First-principles data

LAK on r2SCAN geometries run on amorphous 1:4:1 indium-gallium-zinc oxide, O atom (bonded to 2 In and 2 Ga; 2.69 Å from the defect) at an O vacancy (charge 0; the missing O was bonded to 2 Ga and 1 Zn; nearest metals Ga at 1.6 Å, Zn at 1.7 Å, Ga at 2.2 Å, Ga at 2.6 Å and In at 3.3 Å) (remark: such values missed their lab check; a learned potential made the glass) finished: quadrupole coupling C_Q of ¹⁷O = 2.48 MHz
r2SCAN ΔSCF on r2SCAN+rVV10 geometries run on β-Si₃N₄ (0001) surface without adsorbates, C atom (in C8H19N2Si; bonded to N and 3 C; one of 2 alike) of reacted SiH2(NHtBu)2 (split into C8H19N2Si (on N and Si), H (on Si) and 2 × H (on N)), surface coverage 0.67 nm⁻² (remark: its lab check passed, but had no case like this; the surface is metastable, as it has a lower form; other products may be lower) finished: core-level C 1s binding energy (from the vacuum level of the adsorbate-free surface, calibrated to one measured line) = 291.50 eV
r2SCAN meta-GGA run on Nb₂N (space group P-31m, No. 162), niobium-site titanium finished: magnetic moment of Ti = 0 μB, relaxation volume = -2.0 Å³, shortest Ti-N distance = 2.12 Å
HSE06 hybrid DFT run on O_i defect in amorphous In-Zn oxide, cation ratio In:Zn = 1:2, at a site where it rests at charge 0 as a peroxide ion, with O bonded to Zn at 1.97 Å, Zn at 2.08 Å, and O bonded to In at 2.13 Å, In at 2.23 Å, Zn at 2.42 Å, Fermi level at the conduction band minimum, against ½O2 (remark: a learned potential made the glass; not checked against measurements, and a related check on crystals missed; one site in one model; includes a lasting rearrangement of the glass) finished: formation energy (charge -2) = 0.02 eV
HSE06 hybrid DFT run on HfZrO₄ (space group Pc, No. 7), defect pair of oxygen-site carbon and a vacancy on the oxygen sublattice, polar orthorhombic phase, Hf and Zr in alternate (001) planes, charge -1, spin 1/2, on the O site with 1 Hf and 2 Zr at a mean 2.11 Å and the O site with 2 Hf and 2 Zr at a mean 2.19 Å, about C1 symmetry, nucleus: Hf with 6 O at 2.09 to 2.29 Å and 1 C at 2.15 Å, 6.35 Å from the atom with the most spin (remark: this charge is never the stable one; the isotropic part lacks core polarization) finished: isotropic ¹⁷⁷Hf hyperfine coupling a = 40.7 MHz, axial ¹⁷⁷Hf hyperfine coupling b (A∥ = a + 2b) = 1.44 MHz
PBE0-D3(BJ)//ωB97X-D3(BJ) run on the gas-phase dissociation PtCp2 → PtCp + Cp (remark: not checked against measurements) finished: bond dissociation energy at 0 K = 3.37 eV
DFT (PBEsol) run on zb-Zn₀.₆₇Mg₀.₃₃O:Ca with Ca on 4.17% of cation sites, zero stress, one Zn₃₀Mg₁₆Ca₂O₄₈ special quasirandom structure (SQS) (remark: not checked against measurements) finished: lattice constant a = 4.577 Å
r2SCAN+rVV10 run on N-covered Ru(10-10) at a coverage of 1.1 N atoms/nm², starting from the clean surface, A = 0.92 nm² per surface cell (remark: r2SCAN+rVV10's magnetism here may be an artefact) finished: mean Bader charge before the modification (surface Ru bonded to 1 N of the added atoms) = -0.04 e, mean Bader charge after the modification (surface Ru bonded to 1 N of the added atoms) = 0.26 e, mean length of the intact back bonds to Ru before the modification (surface Ru bonded to 1 N of the added atoms) = 2.633 Å, mean length of the intact back bonds to Ru after the modification (surface Ru bonded to 1 N of the added atoms) = 2.671 Å
r2SCAN+rVV10//rev-vdW-DF2 run on CH₃CH₂I* dissociation to CH₃CHI* + H* on CO/Mo(110) with 10.7 CO species/nm², lateral cell area: 1.12 nm² (remark: not checked against measurements; the layer rearranges into a higher form than its reference, and a lower one may exist; an adsorbed state may be short-lived) finished: reaction energy (each species adsorbed separately) = 0.82 eV
harmonic transition-state theory on RPBE//rev-vdW-DF2 run on reaction SiH₃CH₃* → CH₃* + SiH₃* on Si-terminated tetragonal MoSi₂(112) precovered with 1.8 C₆H₆ per nm², lateral cell area: 1.65 nm² finished: log10 of the reaction probability per collision from the gas (300 °C, if the layer doesn't block it) = -22.4
DFT (PBEsol) run on clean (-111) facet of m-HfO₂, band of the skeletal bend at Si bonded to two C, N and O (mixed with the antisymmetric Hf-O stretch of O bonded to two Hf and Si; the higher in wavenumber of 2 such; one mode per cell) at the reacting site after the step SiMe2(NMe2)2 → SiMe2(NMe2)* + NMe2*, A_cell = 1.3 nm² (remark: such values missed their lab check in r2SCAN+rVV10; the product may have lower forms; less sure, as it couples to atoms that were held) finished: harmonic wavenumber = 467 cm-1
r2SCAN on HSE06 geometries run on rutile TiO₂, titanium-site chromium, charge 0, spin 1, about C2 symmetry, nucleus: O with 2 Ti at 1.90 to 1.91 Å and 1 Cr at 2.08 Å, 2.08 Å from the atom with the most spin finished: quadrupole coupling eQVzz/h of ¹⁷O = -2.14 MHz, net spin on the atom (in its Voronoi cell) = -0.005 electrons